With MACE-MPA-0 (machine-learned potential), we obtain for monoclinic InGaBi<sub>2</sub>S<sub>2</sub> (Cm, No. 8) (remark: doubtful: it includes the strain energy of another functional's geometry) a mixing enthalpy with respect to C2/m InBiS and C2/m GaBiS of 3.366 meV atom⁻¹.